{"compound": "La3BiO6", "space_group": "P21/c", "system": "(31-2) face", "method": "r²SCAN", "ionisation energy [eV]": 4.48}
{"compound": "CaMnSnO4", "space_group": "Imma", "system": "(103) surface", "method": "r²SCAN+U", "ionisation energy [eV]": 4.02}